a-In–Ga–Zn–O with cation ratio In:Ga:Zn = 1:1:2, Ga atom (bonded to 4 O; 3.51 Å from the defect) at an O vacancy (charge 0; the missing O was bonded to 2 Ga and 1 Zn; nearest metals Zn at 1.5 Å, Ga at 1.8 Å, Ga at 2.1 Å, Zn at 3.1 Å and Zn at 3.3 Å) by DFT-r2SCAN (remark: not checked against measurements; a learned potential made the glass; includes a lasting rearrangement of the glass; with the core hole its sign may differ) -> initial-state Ga 1s binding energy relative to the average for gallium in the defect-free film -0.01 eV, initial-state chemical shift of the Ga 1s XPS binding energy from the same atom's defect-free value 0.06 eV
a-InGaZnO4 (cooling rate 270 K/ps), O atom (bonded to 2 Ga and 1 Zn; 2.05 Å from the defect) at interstitial H (charge +1; as a hydroxyl; nearest metals Zn at 2.6 Å, In at 2.6 Å, In at 2.7 Å, Zn at 2.9 Å and Ga at 3.2 Å) by DFT-r2SCAN (remark: not checked against measurements; a learned potential made the glass; includes a lasting rearrangement of the glass; without the cell's charged background, about 0.2 eV higher per unit of positive charge; with the core hole its sign may differ) -> initial-state O 1s binding energy relative to the average for oxygen in the defect-free film 0.58 eV, initial-state chemical shift of the O 1s XPS binding energy from the same atom's defect-free value 0.32 eV
a-In–Ga–Zn–O with cation ratio In:Ga:Zn = 2:1:3, Zn atom (bonded to 4 O; 3.23 Å from the defect) at an O vacancy (charge +2; the missing O was bonded to 2 Ga and 2 Zn; nearest metals Ga at 2.1 Å, Zn at 2.2 Å, Zn at 2.4 Å, Ga at 2.4 Å and Zn at 3.2 Å) by LAK on r²SCAN geometries (remark: such values missed their lab check; a learned potential made the glass) -> ⁶⁷Zn quadrupolar coupling constant C_Q 25.0 MHz
amorphous Al2O3/amorphous In3GaZn2O8 heterostructure, In atom (bonded to 5 O at 2.08 to 2.24 Å; 2.5 Å from the defect's centre; 7.0 Å into the amorphous In3GaZn2O8 from the other interface) at an O vacancy with added 2 H (charge +4; 6.8 Å into the amorphous In3GaZn2O8 from the interface) in a stack by r²SCAN ΔSCF on HSE06 geometries (remark: atoms' shifts narrowly missed their lab check; one small model of the interface; includes a wider rearrangement of the stack; an unsure alignment; the passivant doesn't stay bonded at the defect; the defect has rebonded away from its first site) -> In 3d chemical shift relative to the same atom in the absence of the defect 1.34 eV